Task: estimate the TASK result for the NbMoSi(10-10) surface (P-62m) (6.0 Å slab).
Answer: density of states within about 0.2 eV of the Fermi level 0.538 states/eV per atom

Q: What does HSE06 give for the TiMo<sub>3</sub>(010) surface (Cmmm) (11.2 Å slab)?
A: The density of states within about 0.2 eV of the Fermi level is 0.752 states/eV per atom.

Task: estimate the HISS result for the (110) surface of Rh3Pd (P4/mmm) (5.7 Å film).
Answer: density of states within about 0.2 eV of the Fermi level 0.747 states/eV per atom

Task: estimate the optPBE-vdW result for a (0001) film of Ni2AgIn2 (about 10 Å thick (on the ordered crystal's own axes), with Bi for the outermost In).
Answer: density of states within about 0.2 eV of the Fermi level 0.525 states/eV per atom

Task: estimate the HSE06 result for the ZrNbNiP(010) surface (P2<sub>1</sub>/m) (7.1 Å slab).
Answer: density of states within about 0.2 eV of the Fermi level 0.658 states/eV per atom

Q: What does PBEsol give for a slab cut parallel to the (001) plane of VP<sub>4</sub> (~8 Å thick, outermost P replaced by As)?
A: The density of states within about 0.2 eV of the Fermi level is 0.495 states/eV per atom.

Q: What does mBEEF give for the SrPd<sub>2</sub>Al(010) surface (Pmmn) (13.8 Å slab) (remark: doubtful)?
A: The density of states within about 0.2 eV of the Fermi level is 0.370 states/eV per atom.

Task: estimate the PBEsol result for MnPdGa<sub>2</sub> (P4/mmm).
Answer: density of states within about 0.2 eV of the Fermi level 0.439 states/eV per atom, mean Fermi velocity 4.622 10⁵ m/s, spin polarisation near the Fermi level -37.03 %, shear modulus (Hill average) 61.10 GPa, Young's modulus (Hill average) 162.2 GPa and elastic constant C11 274.3 GPa